* 3C-SiC, vanadium substitutional on Si, total magnetization (μB): 1 for q = 0, 2 for q = -1: HISS mass-weighted atomic displacement between the relaxed 0 and -1 charge states 0.65 amu^½ Å, ΔR_max between charge states 0 and -1 0.07 angstrom